Simulation summary

According to PBE+U, Rb2MnV2O8 (P4bm) has a lattice constant a of 8.984 Å and a lattice constant c of 5.804 Å.